{"compound": "α-cristobalite SiO2(101) with 4.9 single silanols per nm²", "system": "band of the O-C stretch of CH3 bonded to O (the 3rd highest in wavenumber of 3 such; one mode per cell) at the reacting site after the step O-H* + Hf(OMe)4 → O-Hf(OMe)3* + MeOH, 1.6 nm² cell", "method": "r²SCAN+rVV10", "remark": "not checked against measurements; the product may have lower forms", "IIR per cell (E ⊥ surface) [km/mol]": 12}
{"compound": "chlorine-terminated Si(001) 2×1 surface", "system": "band of the Ge-Si stretch of Si bonded to three Cl and Ge (mixed with the symmetric Si-Cl stretch of Cl bonded to Si; skeletal bend at Si bonded to three Cl and Ge; one mode per cell) at the reacting site after the step SiCl2(g) + Cl* → SiCl3* (at a surface Ge atom next to Si), 2.4 nm² surface cell", "method": "rev-vdW-DF2", "remark": "not checked against measurements; the product may have lower forms", "IIR per cell (E ⊥ surface) [km/mol]": 0.2}